Calculated properties

Task: estimate the rVV10 result for Ta9As2Te16 (space group No. 1) (far pair).
Answer: density of states within about 0.4 eV of the Fermi level 0.459 states/eV per atom

Q: What does SCAN give for an antimony-for-chromium substitution (Sb_Cr) in WCr4Al (space group No. 216) (1 in 16) (remark: doubtful: it includes the strain energy of another functional's geometry)?
A: The substitution energy is 2.0 eV.

Q: What does r²SCAN give for ordered Ba0.75Ca0.25 (space group No. 12)?
A: The density of states within about 0.4 eV of the Fermi level is 1.731 states/eV per atom.

Task: estimate the r²SCAN result for Fe2Si (space group No. 189).
Answer: density of states within about 0.4 eV of the Fermi level 0.449 states/eV per atom, spin polarisation near the Fermi level -63.71 % and largest spin moment on one atom 2.580 μB

Task: estimate the r²SCAN result for a neutral Ni vacancy (next to 8 Al, 2 Ni and 4 Rh) in Rh3CoNi3Al7 (space group P1) (28-atom cell).
Answer: density of states within about 0.4 eV of the Fermi level 0.339 states/eV per atom, spin polarisation near the Fermi level 9.70 %, net spin moment of the cell 3.05 μB and largest spin moment on one atom 1.216 μB

Q: What does PBEsol give for the (10-11) MnFe6Ge6 surface (space group No. 191) (3.8 Å film)?
A: The surface energy is 1.5 J/m².

Task: estimate the r²SCAN result for a lead-for-aluminum substitution (Pb_Al) (next to 6 Al and 8 Fe) in Fe2NiAl3 (space group No. 123) (1 in 12) (remark: doubtful).
Answer: net spin moment of the cell 2.665 μB

Task: estimate the PBEsol result for a (100) slab of BaMnN3 (about 8 Å thick (on the ordered crystal's own axes), with Re for the outermost Mn).
Answer: density of states within about 0.2 eV of the Fermi level 0.393 states/eV per atom

Task: estimate the r2SCAN+D3(BJ) result for a lutetium-for-hafnium substitution (Lu_Hf) in HfTaSe2Te2 (space group No. 10) (1 in 4).
Answer: density of states within about 0.4 eV of the Fermi level 0.376 states/eV per atom

Q: What does r²SCAN give for a neutral Zn vacancy (site 1 of 3) in MgCd2Zn3Se6 (space group P3m1) (36-atom cell, from the pure elements)?
A: The formation energy is 3.8 eV.

Q: What does HSE06 give for an indium-for-cadmium substitution (In_Cd) in Na2CdGe2S6 (space group No. 9) (1 in 4)?
A: The calculated widest gap near the Fermi level is 3.081 eV and the calculated gap between filled and empty levels is 0.000 eV.

Q: What does PBEsol give for Ge substituting for Ga in Cu2InGaO4 (space group P-3m1) (1 in 4)?
A: The substitution energy is 1.6 eV.

Q: What does PBEsol give for Zr12ON3 (space group No. 149)?
A: The volume is 18 Å³ per atom.

Task: estimate the mBEEF result for a nitrogen-for-oxygen substitution (N_O) (site 2 of 3) in RbSO2H (space group No. 12) (1 in 16) (remark: doubtful: it includes the strain energy of another functional's geometry).
Answer: substitution energy 4.9 eV

Task: estimate the r2SCAN+D3(BJ) result for Ca2HgBr6 (space group No. 12).
Answer: volume 31 Å³ per atom

Task: estimate the HSE06+D3(BJ) result for Pt3TeSe2S3 (space group No. 8) (remark: doubtful: it includes the strain energy of another functional's geometry).
Answer: formation energy -0.5 eV per atom

Task: estimate the SG4 result for a zinc-for-gold substitution (Zn_Au) in Ti6PtAu (space group No. 200) (1 in 4) (remark: doubtful: it includes the strain energy of another functional's geometry).
Answer: substitution energy 1.1 eV

Q: What does r²SCAN give for Zn2Cu3NiSe8 (space group No. 44)?
A: The mean distance from Cu to its 4 nearest neighbours is 2.434 Å.

Q: What does AM05 give for a bromine-for-oxygen substitution (Br_O) (next to 1 Fe) in K2NaFeO3 (space group No. 67) (1 in 12)?
A: The net spin moment of the cell is 1 μB and the largest spin moment on one atom is 3.585 μB.

Q: What does PBEsol give for the (100) Cd3Hg2S3Se2 surface (space group No. 5) (18.8 Å film)?
A: The surface energy is 0.5 J/m².

Q: What does r²SCAN give for CsMg2Zn2As3 (space group No. 47)?
A: The lattice constant a is 4.213 Å, the lattice constant b is 4.411 Å and the lattice constant c is 10.79 Å.

Q: What does r²SCAN give for a chlorine-for-selenium substitution (Cl_Se) in Ag3AsSe4 (space group No. 215) (1 in 16)?
A: The density of states within about 0.4 eV of the Fermi level is 0.350 states/eV per atom.

Q: What does PBEsol give for an yttrium-for-scandium substitution (Y_Sc) in LaScAl2 (space group No. 225) (1 in 8)?
A: The density of states within about 0.4 eV of the Fermi level is 0.508 states/eV per atom.

Q: What does r²SCAN give for Mg3Sc5MnSi6 (space group Amm2) (close pair)?
A: The lattice constant a is 11.63 Å, the lattice constant b is 9.729 Å, the lattice constant c is 9.655 Å and the shortest distance between the two Mn atoms is 3.482 Å.